DFT results

## cubic BP, silver incorporated on the boron sublattice (Ag_B)
r2SCAN with HSE06 band edges results
remark: such peaks were too low in GaN
photoluminescence peak energy for radiative recombination of a valence-band hole with the defect in charge state -1: 1.14 eV

## diffusion of the pair of substitutional As and a vacancy on Si sites along the Σ9 (221)[1-10] symmetric tilt grain boundary in diamond-cubic Si, charge 0
DD-PBE0 results
remark: not checked against measurements; the saddle's electronic state is unsure
Em along [1-10]: 1.42 eV
migration barrier along the easiest direction, referenced to bulk: 0.31 eV
migration barrier in the easiest direction minus the bulk's, plus the segregation energy: -0.21 eV

## BN (space group F-43m), recoiling N atom, bonded to 4 B, 184-atom cell at 0 K, kicked along [-0.08 -1 -0.75], 33° from pointing at a bonded neighbour, on a line that passes 0.4 Å from the N atom 2.5 Å ahead, one trajectory after a recoil of 32.6 eV
r2SCAN molecular dynamics results
recoil atom kinetic energy after 27.34 fs: 1.06 eV
recoil atom kinetic energy after 39.51 fs: 0.34 eV
recoil atom kinetic energy after 57.96 fs: 1.08 eV
recoil atom kinetic energy after 88.26 fs: 0.20 eV
recoil atom kinetic energy after 130.58 fs: 0.13 eV

## sinoite (N2OSi2), boron incorporated on the silicon sublattice (B_Si), charge +1, C1 symmetry
PBEsol at r2SCAN's lattice results
bond length r(B–O) in the defect centre: 1.456 angstrom

## a single Pt adatom on Mo(110) under 3% of biaxial compression
transition-state theory on r2SCAN+rVV10 results
remark: not checked against measurements
site-to-site jump frequency per path along the easiest direction at 25 °C: 86 s⁻¹
site-to-site jump frequency per path along the easiest direction at 100 °C: 9400 s⁻¹
site-to-site jump frequency per path along the easiest direction at 250 °C: 2e+06 s⁻¹
site-to-site jump frequency per path along the easiest direction at 400 °C: 3.8e+07 s⁻¹

## pristine Co(0001), C atom (in CH3Zn; bonded to 3 H and Zn) of reacted ZnMe2 (split into CH3Zn (on Co) and CH3 (on Co)), coverage 1.19 per nm²
r2SCAN ΔSCF on r2SCAN+rVV10 geometries results
remark: not checked against measurements; other products may be lower; the hole is probably overscreened in this small cell; a charge-transfer final state, so the main line may lie higher
ΔBE(C 1s) + Φ(adsorbate-free surface), relative to C coordinated to 3 H and one Zn in gaseous ZnMe2: -1.47 eV
final-state (screening) part of the C 1s shift (relative to C bonded to 3 H and Zn in gaseous ZnMe2, after adding the adsorbate-free surface's work function): -2.11 eV

## pristine Al(111), ordered monolayer of the alkyne C6H10 (R-C≡CH → RCC* + ½ H2, R = butyl), 4.84 molecules per nm², 1 per cell
rev-vdW-DF2 results
remark: this kind of calculation missed its lab check; such changes were mostly too negative; a thicker slab binds a little more weakly
work function change upon coating: -1.39 eV

## Si-Si oxidation step for Si in HCl/H2O2/H2O solution (cluster model: SiHF2-SiH3), 3 further explicit waters, etchant at 1 mol/L, its parts already together, multistep oxidation
PBE0-D3(BJ)/SMD//B3LYP-D4 results
remark: this method missed its lab check
Gibbs energy change ΔG for forming the prereaction complex from the separated reactants at 25 °C: 22.2 kJ mol⁻¹
Gibbs free energy of the intermediate (adduct) relative to the separated reactants at 25 °C: 45.0 kJ mol⁻¹
Gibbs energy of the second transition state relative to the separated reactants (2 Si-O bonds form, Si-Si breaks, O-O breaks and H transfer, 25 °C): 67.9 kJ/mol
G_rel of the product complex (25 °C, reference: infinitely separated reactants): -512.8 kJ mol⁻¹

## O vacancy near the Al2O3/As-terminated In0.5Ga0.5As(001) interface, 3.6 Å into the amorphous Al2O3 from interface 2, the lower As-terminated (001) face of In0.5Ga0.5As against Al2O3, at a site bonded to 3 Al
r2SCAN meta-GGA results
remark: one site in one model; one charge is only metastable; includes a wider rearrangement of the stack; a lower structure may be missing; the same calculation in HSE06 missed its lab check
thermodynamic charge transition level ε(+2/+1) referenced to the In0.5Ga0.5As valence band maximum: 1.40 eV

## sphalerite-type CdTe, phosphorus at an interstitial site (P_i)
DD-RSH-CAM results
remark: a lower state may be missing; a further charge may be stable; this method missed its lab check
lowest stable charge state q: -1 e

## beta-Ga2O3, hafnium–vacancy complex (Hf_Ga–Va_Ga), on the Ga site with 4 O neighbours at a mean 1.84 Å and the Ga site with 4 O neighbours at a mean 1.84 Å, net spin 1 μB at charge -1 and 0 μB at charge -2, in a metastable form at charge -1
DD-r2SCAN results
remark: it has rearranged away from the named sites; one charge is never the lowest (negative U); the host also self-traps holes; from an extrapolated curve; such barriers missed their lab check, and real ones can be far lower
classical hole trapping barrier from configuration-coordinate potential energy curves, defect charge -2 before capture: 0.20 eV

## clean AlN(10-10) slab, surface N atom (bonded to 3 Al, and to Hf of the adsorbate; level with the adsorbate-free surface's top heavy atom) beside intact adsorbed Hf(NEtMe)4, coverage 0.59 per nm²
r2SCAN ΔSCF on r2SCAN+rVV10 geometries results
remark: its lab check passed, but had no case like this; partly dissociated, with a bond stretched by over 18%; at best metastable, as a reacted form is lower
N 1s binding energy (referenced to the vacuum level of the adsorbate-free surface, calibrated to one measured line): 400.84 eV
XPS chemical shift of N 1s from the substrate component: -0.27 eV
N 1s core-level shift excluding final-state screening, relative to the same line of the substrate: -0.15 eV
final-state component of the N 1s CLS (referenced to the substrate line): -0.12 eV

## H3O⁺-promoted hydrolysis of the Si–O bond in the Hf silicate model cluster SiF3-OHf(OH)3 in water, 3 further explicit waters, etchant at 1 mol/L, associative path
PBE0-D3(BJ)/SMD//B3LYP-D4 results
remark: this method missed its lab check; the change with temperature is unreliable; the metal has fewer neighbors than in many solids, so may react far more easily than its film; the metal may hold too few waters; forms with a further bridge, which can be much lower, were left out
log10 of the Eyring rate constant per bond (s⁻¹) at 80 °C and 1 M etchant: 5.6
log10 of the Eyring rate constant per bond (s⁻¹) at 160 °C and 1 M etchant: 6.8

## Al2SbAs (space group P-4m2), interstitial Ta, an ordered alloy
r2SCAN+rVV10 results
d_min(Ta–Al), q = +2: 2.77 angstrom
d_min(Ta–Al), q = +1: 2.70 angstrom
d_min(Ta–Al), q = 0: 2.68 angstrom

## rhombohedral perovskite lanthanum aluminum oxide, substitutional Bi impurity at the Al site
HSE06 hybrid DFT results
d_min(Bi–O), q = +2: 2.01 angstrom
magnitude of the Bi displacement from its lattice site for defect charge +2: 0.00 angstrom
d_min(Bi–O), q = 0: 2.18 angstrom
magnitude of the Bi displacement from its lattice site for defect charge 0: 0.01 angstrom

## gas-phase conversion of ZrF4 to ZrBrF3 via protonolysis by HBr with release of HF
transition-state theory with Eckart tunneling on PBE0-D3(BJ)//ωB97X-D3(BJ) results
remark: the same calculation in ωB97M-V missed its lab check on rates
log10 of the high-pressure-limit rate constant (cm³ molecule⁻¹ s⁻¹) at 100 °C: -14.6
log10 of the high-pressure-limit rate constant (cm³ molecule⁻¹ s⁻¹) at 200 °C: -14.2
log10 of the high-pressure-limit rate constant (cm³ molecule⁻¹ s⁻¹) at 300 °C: -13.9
log10 of the high-pressure-limit rate constant (cm³ molecule⁻¹ s⁻¹) at 400 °C: -13.7